Computed values

Q: What does DFT-PBE give for HfZr2S3 in R32?
A: The density is 7.168 g/cm³, the mean distance to the nearest neighbour is 2.626 Å, the lattice constant a is 5.946 Å, the lattice constant c is 10.38 Å, the mean distance from Hf to its 6 nearest neighbours is 2.624 Å and the mean distance from Zr to its 6 nearest neighbours is 2.634 Å.

When In (phase not stated) is measured, the mean surface energy is 0.674 J/m² (high temperature, printed temperature unit doubtful).
Q: What does DFT (LDA) give for the (111) surface of In in Im-3m (20.4 Å film) (remark: doubtful: it includes the strain energy of another functional's geometry)?
A: The surface energy is 0.42 J/m2.

Task: estimate the SevenNet-0 (machine-learned potential) result for a (112̄0) slab of PtNiCuAl₂ in P3m1 (slab thickness = 4.1 Å).
Answer: surface energy 1.37 J/m2

Task: estimate the DFT-PBE result for TaNbGa6 in C2/m (remark: without LO-TO splitting).
Answer: top optical phonon 231 cm-1

Q: What does MACE-MPA-0 (machine-learned potential) give for Al8AsP3Sb4 in R3m?
A: The volume is 25.1 Å³/atom.

Q: What does DFT-PBEsol give for a (110) slab of HfPtSi in Pnma (slab thickness = 8.3 Å)?
A: The theoretical band gap is 0.00 eV.

Task: estimate the DFT-PBEsol result for the (110) surface of CdO in F-43m (7.2 Å film).
Answer: ionization energy 5.77 eV

Task: estimate the WC result for silver aluminum telluride in I4̄2d.
Answer: shear modulus (Hill average) 15.53 GPa, Young's modulus (Hill average) 42.45 GPa, elastic constant C11 68.78 GPa, elastic constant C12 48.66 GPa, elastic constant C13 45.55 GPa and elastic constant C33 61.84 GPa

Task: estimate the DFT-PBEsol result for neutral Nᵢ in SrIr₂ in Fd3̄m (24-atom supercell).
Answer: density of states within about 0.4 eV of the Fermi level 0.793 states/eV per atom

Q: What does PBEsol+D3 give for a nanosheet of ordered AlSe₀.₅S₀.₅ in R3m (1 layer thick) (remark: doubtful)?
A: The ionization energy is 6.29 eV.

Task: estimate the DFT-PBEsol result for Au₂CuSn₃ in P3̄m1.
Answer: bulk modulus 90 GPa

Task: estimate the hybrid DFT (HSE06) result for Se substituting for S (site 3 of 3) in Mo4S3Te5 in Pm (1 in 6).
Answer: theoretical widest gap near the Fermi level 0.989 eV and theoretical gap between filled and empty levels 0.989 eV

Task: estimate the PBEsol+D3(BJ) result for Janus SnSSe in P3m1.
Answer: mean electron mass 0.30 m_e

Q: What does DFT-PBEsol give for GeC2Si5 in Amm2?
A: The lattice constant a is 3.382 Å, the lattice constant b is 6.909 Å and the lattice constant c is 10.14 Å.

Task: estimate the AM05 result for ordered In₀.₈Ga₀.₂P₀.₂As₀.₈ in I4̄m2.
Answer: energy of formation -0.24 eV/atom

Q: What does DFT-PBE give for a (112̄0) slab of ordered Ta₀.₅Nb₀.₅As₀.₅P₀.₅ in P3m1 (slab thickness = 10.1 Å)?
A: The mean distance to the nearest neighbour is 2.521 Å, the distance between the film's outermost nuclei is 8.773 Å and the shortest distance between two atoms is 2.435 Å.

Q: What does DFT-PBE give for ordered AlP₀.₅As₀.₅ in R3m?
A: The hole mass (harmonic mean over directions) is 0.306 m_e, the shear modulus (Hill average) is 43.31 GPa, the Young's modulus (Hill average) is 108.9 GPa, the elastic constant C11 is 140.4 GPa and the elastic constant C12 is 46.06 GPa.

Task: estimate the PET-OMAD-S (machine-learned potential) result for GaAl₂NAs₂ in Imm2.
Answer: volume 18.1 Å³/atom

Q: What does DFT-PBEsol give for NaMnH₄ in Cmmm?
A: The volume is 9.8 Å³/atom.

Task: estimate the PBE+D3 result for Mg₂ZnCd₃O₆ in Cm.
Answer: hole mass (harmonic mean over directions) 0.516 m_e and energy of mixing from MgZn2O3 and MgCd2O3 in the Cm structure -3.022 meV/atom

Q: What does DFT-PBEsol give for rock-salt titanium nitride?
A: The density of states within about 0.2 eV of the Fermi level is 0.423 states/eV per atom and the mean Fermi velocity is 7.045 10⁵ m/s.

Task: estimate the HSE06@PBE result for the (010) surface of Ge4SSeTe2 in Cm (4.0 Å film).
Answer: theoretical band gap 1.10 eV

Q: What does DFT-PBE give for neutral P_Al (site 3 of 7) in Al₇PAs₆ in R3m (56-atom supercell)?
A: The mean outward shift of the defect site's first shell of neighbours is 0.043 Å and the largest shift of a host atom is 0.057 Å.

Task: estimate the DFT-PBE result for a (112̄0) slab of InBP₂ in R3m (slab thickness = 3.7 Å).
Answer: ionization energy 5.36 eV